HSEsol gives a (100)-oriented surface of CuTa2O6 (copper(II) tantalate) (P-1) (t_film = 14.6 Å) (remark: not the ground state) a largest local magnetic moment (spin contribution) of 0.768 Bohr magnetons.